formula; case; functional; remark; result
monoclinic Ga2O3; pair made of Be replacing Ga and Ge replacing Ga, charge +1, spin 1/2, on the Ga site with 4 O at a mean 1.84 Å and the Ga site with 4 O at a mean 1.84 Å, about C1 symmetry, nucleus: O with 1 Be at 1.90 Å and 2 Ga at 2.09 to 2.12 Å, with the most spin; HSE06; -; "smallest-magnitude principal value of the ¹⁷O hyperfine tensor 80.1 MHz; oxygen-17 hyperfine interaction tensor eigenvalue with the middle absolute value 81.1 MHz; ¹⁷O A-tensor eigenvalue of largest magnitude -320 MHz; A_iso^core(¹⁷O) 115 MHz"
AlN; pair made of Si replacing Al and Y replacing Al, in its lowest form at each charge; DD-r2SCAN; not checked against measurements; "min eig(Pij), elastic dipole tensor, q = +1, EF − E_VBM = 0 (positive for expansion) 9.4 eV; intermediate principal value of the elastic dipole tensor (positive = expansive) for charge state +1, Fermi level at the VBM 13.1 eV; largest principal value of the elastic dipole tensor in charge state +1 with the Fermi level at the VBM (positive for lattice expansion) 14.4 eV"
gas-phase reaction Ru(cyclo[CHCHCHCHN])(EtCp) + SiF(OSiH3)3 → Ru(cyclo[CHCHCHCHN])F + Si(OSiH3)3(cyclo[C(CH2CH3)CHCHCHCH]); "second reactant: a molecular model of a fluoride; surface modeled: silica"; transition-state theory with Eckart tunneling on ωB97M-V//ωB97X-D3(BJ); "not checked against measurements; in ωB97M-V at 300 °C it's limited by the products' separation, so only an upper bound"; "log10(k∞/cm³ molecule⁻¹ s⁻¹) at 100 °C -63.6; log10(k∞/cm³ molecule⁻¹ s⁻¹) at 200 °C -52.0; log10(k∞/cm³ molecule⁻¹ s⁻¹) at 300 °C -44.4; log10(k∞/cm³ molecule⁻¹ s⁻¹) at 400 °C -39.6"
gas-phase protolysis MoH2(EtCp)2 + HI → MoH2(EtCp)I + EtCpH; EtCpH: 1-ethylcyclopentadiene; PBE0-D3(BJ)//ωB97X-D3(BJ); the same calculation in ωB97M-V missed its lab check on activation energies; enthalpy of activation at 298 K (singlet pathway, from separated reactants) 157.7 kJ mol⁻¹
amorphous In-Ga oxide (In:Ga = 1:5); "In atom (bonded to 6 O; 3.48 Å from the defect) at an O vacancy holding two H (charge +2; as one H on metal and a hydroxyl; the missing O was bonded to 3 Ga; nearest metals Ga at 1.9 Å, Ga at 2.2 Å, Ga at 2.3 Å, In at 3.5 Å and Ga at 3.7 Å)"; LAK on r2SCAN geometries; "such values missed their lab check, which had only other elements; a learned potential made the glass"; ¹¹⁵In quadrupolar coupling constant C_Q 168 MHz
gaseous Fe(C4H6)(CO); name: (butadiene)(carbonyl)iron; binary-encounter-Bethe (BEB) theory on G0W0 levels//ωB97X-D3(BJ); "not checked against measurements; spin-contaminated"; "total ionization cross section at an incident electron energy of 50 eV 16.7 Å²; total ionization cross section at an incident electron energy of 70 eV 18.0 Å²; total ionization cross section at an incident electron energy of 100 eV 17.9 Å²; total ionization cross section at an incident electron energy of 200 eV 14.9 Å²; total ionization cross section at an incident electron energy of 500 eV 9.25 Å²; total ionization cross section at an incident electron energy of 1000 eV 5.75 Å²"
m-ZrO2; pair made of La replacing Zr and La replacing Zr, charge -1, spin 1/2, about C1 symmetry, nucleus: Zr with 7 O at 2.05 to 2.27 Å, 2.18 Å from the atom with the most spin; PBEsol on HSE06 geometries; "this charge is never the stable one; the isotropic part lacks core polarization"; anisotropic component (A∥ − A_iso)/2 of the ⁹¹Zr hyperfine tensor 0.47 MHz
amorphous indium gallium zinc oxide with an atomic ratio of In:Ga:Zn = 1:3:2; "In atom (neighbours O at 2.09, 2.09, 2.14, 2.18 and 2.21 Å; nearest metal Ga at 3.25 Å; 2.48 Å from the defect) at interstitial H (charge +1; as a hydroxyl; nearest metals Zn at 2.4 Å, In at 2.5 Å, Zn at 2.6 Å, Ga at 2.8 Å and Zn at 3.5 Å)"; r2SCAN; "not checked against measurements; a learned potential made the glass; without the cell's charged background, about 0.2 eV higher per unit of positive charge; with the core hole its sign may differ"; "initial-state In 1s core-level binding energy shift relative to the In average in the defect-free film 0.38 eV; initial-state ΔBE(In 1s) vs. the same atom without the defect 0.63 eV"
alpha-CaF2; pair made of Y replacing Ca and a F interstitial, charge 0, atom: Y with 9 F at 2.27 to 2.37 Å, part of the defect; r2SCAN ΔSCF; such values missed their lab check, which had only other elements; "Y 3d core-level shift with respect to Y_Ca in the +1 charge state -0.64 eV; initial-state term of ΔEB(Y 3d) (reference: Y on the Ca site, defect charge +1) -0.54 eV; Y 3d XPS shift due to final-state effects (referenced to yttrium substituting for calcium in the +1 charge state) -0.10 eV"
amorphous In-Ga-Zn oxide (In:Ga:Zn = 3:1:2); "O atom (bonded to 3 In and 1 Ga; to 2 In and 1 Ga without the defect; 3.66 Å from the defect) at two interstitial H from a split H2 (charge 0; as one H on metal and a hydroxyl; the metals nearest to either H are Zn at 1.6 Å, Zn at 1.9 Å, Ga at 2.3 Å, Zn at 2.5 Å and In at 2.7 Å)"; HSE06 on r2SCAN geometries; "such values missed their lab check; a learned potential made the glass; includes a lasting rearrangement of the glass; the sign means little, as η is near 1"; C_Q (e²qQ/h) of ¹⁷O 2.73 MHz
complex of added sulfur and a trivalent silicon center (back-bonded to three O) near the interface in SiO2-covered polar-face 4H-SiC; 4.6 Å into the amorphous SiO2 from interface 1, the Si face, (0001), of 4H-SiC against SiO2; HSE06; "one site in one model; shallow levels aren't counted; a lower structure may be missing"; "thermodynamically stable charge state with EF at the 4H-SiC valence band maximum 0.00 e; stable charge state at the CBM of 4H-SiC -1 e"
adsorbate-free TiN(100); one impact of a neutral 5 eV Cl atom, incident along the normal, aimed at a point 0.1 Å from the highest Ti atom, on a line that passes 0.10 Å from Ti 0.2 Å below the top and 0.10 Å from N 2.2 Å below the top, slab at 0 K; r2SCAN molecular dynamics; "the total energy wasn't well conserved; one trajectory, not a mean"; "residual kinetic energy of the retained atoms when the run ends at 379 fs 2.75 eV; increase in potential energy at the end of the 379 fs run -1.40 eV; energy dissipated by the damping representing the surrounding solid by the end of the 379 fs run 3.62 eV"